First-principles data

Task: estimate the DFT-PBEsol result for the (10-10) face of 4H-silicon carbide (8.0 Å film, hydrogen-capped).
Answer: electron affinity 2.37 eV

Task: estimate the HSE03 result for the (110) surface of MgO [Fm-3m] (16.5 Å film).
Answer: electron affinity 2.37 eV
Measurements on MgO (Fm-3m) find an electron affinity of 0.85 eV.

Task: estimate the vdW-DF2 result for the (11-20) face of CdMnTe₂ (cadmium manganese telluride) [R3m, #160] (6.9 Å film) (remark: not the ground state).
Answer: electron affinity 4.57 eV

Q: What does HSE06@PBE give for the (10-10) face of potassium hexafluoroplatinate(IV) [P-3m1, #164] (20.4 Å film)?
A: The electron affinity is 2.79 eV.

Q: What does vdW-DF give for the (111) face of vacancy-ordered double perovskite rubidium hexachloropalladate [Fm-3m, #225] (11.4 Å film)?
A: The electron affinity is 5.23 eV.

Task: estimate the DFT-HSE06 result for the (11-20) surface of Hg2STe [P3m1] (8.8 Å film).
Answer: electron affinity 4.23 eV

Q: What does DFT-PBE give for the (001) face of hafnium titanate [P-42₁m, #113] (18.5 Å film)?
A: The electron affinity is 2.61 eV.

Task: estimate the HSE06@PBE result for the (11-20) face of Ga₂AlP₃ (gallium aluminum phosphide) [P3m1, #156] (5.8 Å film).
Answer: electron affinity 4.78 eV

Q: What does DFT-r2SCAN give for a sheet of MoSeTe [P-3m1] (1 layer) (remark: doubtful)?
A: The electron affinity is 3.56 eV.

Task: estimate the DFT-HSE06 result for the (11-20) face of 9R-zinc sulfide (5.8 Å film).
Answer: electron affinity 3.08 eV
As measured, ZnS (phase not stated) has an electron affinity of 3.9 eV (300 K).

Q: What does DFT (LDA) give for a two-dimensional structure of BiSbIBr₅ (remark: doubtful)?
A: The electron affinity is 4.36 eV.

Task: estimate the SCAN result for the (001) face of rock-salt rubidium bromide [Fm-3m, #225] (6.8 Å film).
Answer: electron affinity 1.09 eV

Task: estimate the DFT-r2SCAN result for the (110) face of stishovite (silica) [P4₂/mnm, #136] (14.8 Å film).
Answer: electron affinity 3.54 eV
As measured, SiO2 (amorphous) has an electron affinity of 0.9 eV (300 K, approximate).

Q: What does HSE06@PBE give for the (10-10) face of wurtzite SiGe [P6₃mc, #186] (10.1 Å film, hydrogen-capped)?
A: The electron affinity is 3.26 eV.

Q: What does DFT-PBEsol give for the (0001) surface of K3P [P63/mmc] (15.2 Å film)?
A: The electron affinity is 1.87 eV.

Q: What does PBE+D3(BJ) give for a two-dimensional structure of WSSe [R3m, #160] (4 layers) (remark: doubtful)?
A: The electron affinity is 3.27 eV.

Q: What does PBE0@PBE give for the (0001) face of hexagonal germanium dioxide (7.6 Å film)?
A: The electron affinity is 4.57 eV.

Q: What does DFT-HSE06 give for a two-dimensional structure of Ge₂SSe [Pmc2₁, #26] (2 layers) (remark: doubtful)?
A: The electron affinity is 3.19 eV.

Task: estimate the HSE06@PBE result for the (11-20) face of Sr₂OS [R-3m, #166] (4.0 Å film).
Answer: electron affinity 1.75 eV

Q: What does DFT-HSE06 give for a two-dimensional structure of TlGaSeTe [P3m1, #156] (1 layer) (remark: doubtful)?
A: The electron affinity is 3.60 eV.

Q: What does DFT (LDA) give for the (110) face of chalcopyrite lithium gallium selenide (10.4 Å film)?
A: The electron affinity is 3.96 eV.

Q: What does DFT-HSE06 give for the (010) face of InAlO₃ (indium aluminum oxide) [Cc, #9] (9.1 Å film) (remark: doubtful: the cells may differ in a second way, such as a distortion that only some of them made, so their differences needn't come from the stated change)?
A: The electron affinity is 4.12 eV.

Task: estimate the WC result for the (11-20) surface of wurtzite AlP [P63mc] (11.6 Å film).
Answer: electron affinity 4.04 eV

Q: What does r²SCAN+rVV10 give for a sheet of PtS2 [P-3m1] (2 layers)?
A: The electron affinity is 4.84 eV.